According to LDA, Mg-Si co-doped wurtzite GaN with 8.33% Mg and 8.33% Si on the cation sites ((0001) film at 0% biaxial strain, one quasi-random Ga40Mg4Si4N48 cell, lowest unconstrained path found for polarization reversal in 48 formula units) (remark: not checked against measurements) has a polarization reversal barrier of 107.8 meV per formula unit.

At the HSE06 on r2SCAN+rVV10 geometries level, polar orthorhombic Hf0.5Zr0.5O2 (space group Pca2_1) with 3.12% of the cations replaced by Zn and 3.12% by W (stress-free, one quasi-random Hf15Zr15ZnWO64 cell, uniform polarization reversal through the tetragonal structure) (remark: not checked against measurements; the tetragonal structure is no minimum here, so the path may pass by others) shows a polarization reversal barrier of 48.8 meV per formula unit.

According to r²SCAN, Zn-Hf co-doped wurtzite Al0.75Sc0.25N with 8.33% Zn and 8.33% Hf on the cation sites (stress-free, one quasi-random Al28Sc12Hf4Zn4N48 cell, lowest unconstrained path found for polarization reversal in 48 formula units) (remark: not checked against measurements) has a polarization reversal barrier of 60.4 meV per formula unit.

According to r2SCAN+rVV10, wurtzite-phase AlN in which arsenic occupies 4.17% of the anion positions (stress-free, Al48N46As2 cell, uniform polarization reversal through the layered hexagonal structure) (remark: not checked against measurements) has a polarization reversal barrier of 299.3 meV per formula unit, an energy of the switched state relative to the initial state, with the dopant sites unchanged of 0.0 meV per formula unit and a half the switched polarization along c of 129.9 μC/cm2.

At the r²SCAN level, polar orthorhombic (Pca21) ZrO2 ((011) film at +2% biaxial strain, uniform polarization reversal through the tetragonal structure) (remark: not checked against measurements) shows a polarization reversal barrier of 40.5 meV per formula unit and a half the switched polarization along c of 44.9 μC/cm2.

According to LDA, In-doped wurtzite GaN with In on 16.7% of cation sites ((0001) film at +3% biaxial strain, one quasi-random Ga40In8N48 cell, uniform polarization reversal through the layered hexagonal structure) (remark: not checked against measurements) has a polarization reversal barrier of 413.1 meV per formula unit, an energy of the switched state relative to the initial state, with the dopant sites unchanged of 0.0 meV per formula unit and a half the switched polarization along c of 119.9 μC/cm2.

At the PBEsol level, polar orthorhombic HfO2 (space group 29) with cation-site Na at 6.25% and compensating O vacancies on 4.69% of the O sublattice (stress-free, one quasi-random Hf30Na2O61 cell, lowest unconstrained path found for polarization reversal in 32 formula units) (remark: not checked against measurements; the path passes a structure below both polar states) shows a polarization reversal barrier of 9.6 meV per formula unit.

According to r2SCAN+rVV10, polar orthorhombic (Pca21) Hf0.5Zr0.5O2 with Y on 12.5% of the cation sites and compensating vacancies on 3.12% of the O sites ((111) film at +2% biaxial strain, one quasi-random Hf14Zr14Y4O62 cell, lowest unconstrained path found for polarization reversal in 32 formula units) (remark: not checked against measurements; the polar phase is strongly distorted) has a polarization reversal barrier of 48.2 meV per formula unit.

At the PBEsol level, polar orthorhombic (Pca21) ZrO2 with La on 6.25% of the cation sites and Nb on 6.25% of the cation sites ((001) film at +2% biaxial strain, one quasi-random Zr28La2Nb2O64 cell, uniform polarization reversal with the polar and spacer layers swapping roles) (remark: not checked against measurements) shows a polarization reversal barrier of 10.7 meV per formula unit, an energy of the switched state relative to the initial state, with the dopant sites unchanged of -3.1 meV per formula unit and a half the switched polarization along c of 43.0 μC/cm2.

According to LDA, polar orthorhombic (Pca21) HfO2 with Er on 6.25% of the cation sites and compensating vacancies on 1.56% of the O sites ((111) film at 0% biaxial strain, one quasi-random Hf30Er2O63 cell, uniform polarization reversal through the tetragonal structure) (remark: not checked against measurements) has a polarization reversal barrier of 60.8 meV per formula unit, an energy of the switched state relative to the initial state, with the dopant sites unchanged of 14.2 meV per formula unit and a half the switched polarization along c of 52.0 μC/cm2.

At the PBEsol level, polar orthorhombic ZrO2 (space group Pca2_1) with 6.25% of the cations replaced by Sr and 6.25% by Mo (stress-free, one quasi-random Zr28Sr2Mo2O64 cell, uniform polarization reversal through the tetragonal structure) (remark: not checked against measurements; probably an upper bound) shows a polarization reversal barrier of 11.2 meV per formula unit.

According to r2SCAN+rVV10, polar orthorhombic Hf0.5Zr0.5O2 (space group 29) with cation-site La at 12.5% and compensating O vacancies on 3.12% of the O sublattice ((111) film at +2% biaxial strain, one quasi-random Hf14Zr14La4O62 cell, lowest unconstrained path found for polarization reversal in 32 formula units) (remark: not checked against measurements; the polar phase is strongly distorted; the saddle is unconfirmed) has a polarization reversal barrier of 68.9 meV per formula unit.

According to HSE06 on r2SCAN+rVV10 geometries, polar orthorhombic ZrO2 (space group 29) with cation-site Ga at 12.5% and compensating O vacancies on 3.12% of the O sublattice ((111) film at +2% biaxial strain, one quasi-random Zr28Ga4O62 cell, lowest unconstrained path found for polarization reversal in 32 formula units) (remark: not checked against measurements; the polar phase is strongly distorted) has a polarization reversal barrier of 66.8 meV per formula unit.

According to HSE06 on r2SCAN+rVV10 geometries, polar orthorhombic (Pca21) HfO2 with Ca on 3.12% of the cation sites and Ta on 6.25% of the cation sites (stress-free, one quasi-random Hf29Ta2CaO64 cell, uniform polarization reversal with the polar and spacer layers swapping roles) (remark: not checked against measurements; may be too low, as this method's own top may lie elsewhere; another path to the same state is lower) has a polarization reversal barrier of 37.2 meV per formula unit.

At the PBEsol level, Ca-Ti co-doped wurtzite GaN with 16.7% Ca and 16.7% Ti on the cation sites ((0001) film at 0% biaxial strain, one quasi-random Ga32Ca8Ti8N48 cell, uniform polarization reversal through the layered hexagonal structure) (remark: not checked against measurements) shows a polarization reversal barrier of 354.8 meV per formula unit, an energy of the switched state relative to the initial state, with the dopant sites unchanged of 0.3 meV per formula unit and a half the switched polarization along c of 120.4 μC/cm2.

At the r2SCAN+rVV10 level, Li-Si co-doped wurtzite AlN with 8.33% Li and 16.7% Si on the cation sites (stress-free, one quasi-random Al36Si8Li4N48 cell, uniform polarization reversal through the layered hexagonal structure) (remark: not checked against measurements) shows a polarization reversal barrier of 258.9 meV per formula unit, an energy of the switched state relative to the initial state, with the dopant sites unchanged of -2.9 meV per formula unit and a half the switched polarization along c of 139.6 μC/cm2.

At the PBEsol level, polar orthorhombic Hf0.5Zr0.5O2 (space group 29) with cation-site Ba at 3.12% and compensating O vacancies on 1.56% of the O sublattice ((111) film at -1% biaxial strain, one quasi-random Zr16Hf15BaO63 cell, uniform polarization reversal with oxygen crossing the cation planes, through Pbcm) (remark: not checked against measurements) shows a polarization reversal barrier of 138.1 meV per formula unit, an energy of the switched state relative to the initial state, with the dopant sites unchanged of -1.5 meV per formula unit and a half the switched polarization along c of 62.9 μC/cm2.

At the LDA level, polar orthorhombic HfO2 (space group 29) with cation-site La at 6.25% and compensating O vacancies on 1.56% of the O sublattice ((001) film at +3% biaxial strain, one quasi-random Hf30La2O63 cell, uniform polarization reversal with oxygen crossing the cation planes, through Pbcm) (remark: not checked against measurements) shows a polarization reversal barrier of 150.3 meV per formula unit, an energy of the switched state relative to the initial state, with the dopant sites unchanged of 7.1 meV per formula unit and a half the switched polarization along c of 69.6 μC/cm2.

At the PBEsol level, polar orthorhombic HfO2 (space group 29) with cation-site Sc at 6.25% and compensating O vacancies on 1.56% of the O sublattice ((111) film at -1% biaxial strain, one quasi-random Hf30Sc2O63 cell, uniform polarization reversal through the tetragonal structure) (remark: not checked against measurements) shows a polarization reversal barrier of 60.2 meV per formula unit, an energy of the switched state relative to the initial state, with the dopant sites unchanged of 4.1 meV per formula unit and a half the switched polarization along c of 52.5 μC/cm2.

According to HSE06 on r2SCAN+rVV10 geometries, polar orthorhombic HfO2 (space group Pca2_1) with 3.12% of the cations replaced by Mg and 6.25% by Nb (stress-free, one quasi-random Hf29Nb2MgO64 cell, uniform polarization reversal with the polar and spacer layers swapping roles) (remark: not checked against measurements; may be too low, as this method's own top may lie elsewhere; another path to the same state is lower) has a polarization reversal barrier of 36.2 meV per formula unit.

According to r²SCAN, Ti-doped polar orthorhombic HfO2 (Pca2₁) with Ti on 12.5% of cation sites ((111) film at -2% biaxial strain, one quasi-random Hf28Ti4O64 cell, lowest unconstrained path found for polarization reversal in 32 formula units) (remark: not checked against measurements) has a polarization reversal barrier of 22.9 meV per formula unit.

According to LDA, polar orthorhombic HfO2 (space group 29) with cation-site In at 6.25% and compensating O vacancies on 1.56% of the O sublattice ((111) film at +2% biaxial strain, one quasi-random Hf30In2O63 cell, uniform polarization reversal through the tetragonal structure) (remark: not checked against measurements; the tetragonal structure is distorted) has a polarization reversal barrier of 48.3 meV per formula unit, an energy of the switched state relative to the initial state, with the dopant sites unchanged of -6.2 meV per formula unit and a half the switched polarization along c of 48.5 μC/cm2.

At the r2SCAN+rVV10 level, polar orthorhombic HfO2 (space group 29) with cation-site La at 12.5% and compensating O vacancies on 3.12% of the O sublattice ((001) film at +2% biaxial strain, one quasi-random Hf28La4O62 cell, lowest unconstrained path found for polarization reversal in 32 formula units) (remark: not checked against measurements; the polar phase is strongly distorted) shows a polarization reversal barrier of 93.4 meV per formula unit.

At the PBEsol level, polar orthorhombic (Pca21) HfO2 with Y on 6.25% of the cation sites and W on 3.12% of the cation sites (stress-free, one quasi-random Hf29Y2WO64 cell, uniform polarization reversal through the tetragonal structure) (remark: not checked against measurements) shows a polarization reversal barrier of 60.1 meV per formula unit, an energy of the switched state relative to the initial state, with the dopant sites unchanged of -5.8 meV per formula unit and a half the switched polarization along c of 53.3 μC/cm2.